Calculated properties

trigonal HgSnSe (P3m1, trigonal) by DFT-PBEsol → shear modulus (Hill average) 12.63 GPa, Young's modulus (Hill average) 33.05 GPa, elastic constant C11 47.29 GPa, elastic constant C12 9.46 GPa, elastic constant C13 27.07 GPa, elastic constant C33 41.92 GPa
orthorhombic InGaBAs3 (Imm2, orthorhombic) by PET-MAD-S 1.6 (machine-learned potential) → volume 21 Å³/atom
orthorhombic SiGeO4 (P21212, orthorhombic) by DD-RSH-CAM → calculated smallest direct gap 7.351 eV
InPO4 (F-43m) by DFT (LDA) (remark: without LO-TO splitting) → highest zone-center phonon 1130 cm-1
ZrPd2Cd (Fm-3m), on the lattice of ZrPd2In by PBEsol+DMFT → largest lasting moment of a d shell in the paramagnet 0.000 μB, largest instantaneous moment of a d shell 0.715 μB, mass enhancement of the quasiparticles 1.008
tetragonal Sc3Ir2Zn (P4/mmm, tetragonal) by DFT-r2SCAN → formation energy -0.9 eV/atom
monoclinic PbCd3Se4 (Cm, monoclinic) by DFT (LDA) → formation energy -0.4 eV/atom
Ga2Te5 (Cmc21) by DFT (LDA) (remark: doubtful) → hole mass (harmonic mean over directions) 0.750 m_e